Calculated properties

gas-phase reaction SeMe(hmds) → SeMe + hmds, hmds: bis(trimethylsilyl)amido by r²SCAN-D4//PBE0-D3(BJ) (remark: not checked against measurements) -> bond dissociation enthalpy at 298 K 237.4 kJ/mol
gas-phase reaction NiCl2(CO) → NiCl2 + CO by CCSD(T)//PBE0-D3(BJ) (remark: a ground state's spin is unsure; the program warned about an electronic state) -> bond dissociation enthalpy at 298 K 67.1 kJ/mol
gas-phase reaction Ta(tBu)Cl4 → TaCl4 + tBu by ωB97M(2)//PBE0-D3(BJ) -> bond dissociation enthalpy at 298 K 191.6 kJ/mol
gas-phase reaction B(CF3)Cl2 → BCl2 + CF3 by CCSD(T)//PBE0-D3(BJ) (remark: not checked against measurements) -> bond dissociation enthalpy at 298 K 416.7 kJ/mol
gas-phase reaction FeCpCl(CO)2 → FeCp(CO)2 + Cl by PBE0-D3(BJ) -> bond dissociation enthalpy at 298 K 280.5 kJ/mol, reaction entropy at 298 K and 1 bar 143 J/(mol K)
the gas-phase reaction Zr(NMe2)3 → Zr(NMe2)2 + NMe2 by CCSD(T)//PBE0-D3(BJ) (remark: not checked against measurements; a ground state's spin is unsure) -> bond dissociation enthalpy at 298 K 377.3 kJ/mol
gas-phase reaction La(NHtBu)3 → La(NHtBu)2 + NHtBu by ωB97M-V//PBE0-D3(BJ) (remark: not checked against measurements) -> bond dissociation enthalpy at 298 K 376.9 kJ/mol, Gibbs energy of reaction at 298 K and 1 bar 316 kJ/mol, Gibbs energy of reaction at 500 K and 1 bar 271 kJ/mol, Gibbs energy of reaction at 700 K and 1 bar 226 kJ/mol
gas-phase reaction AlCl2(OPh) → AlCl2 + OPh by CCSD(T)//PBE0-D3(BJ) (remark: not checked against measurements) -> bond dissociation enthalpy at 298 K 404.5 kJ/mol